Simulation summary

Q: What does hybrid DFT (HSE06) give for the In_Ga–Mn_Ga center in wurtzite gallium(III) nitride [P6₃mc] (charge +1, spin 3/2, about C1 symmetry, nucleus: N with 1 Mn at 1.88 Å and 3 Ga at 1.99 to 2.01 Å, 1.88 Å from the atom with the most spin)?
A: The net p-electron spin within the atom's projector augmented-wave sphere is -0.081 electrons.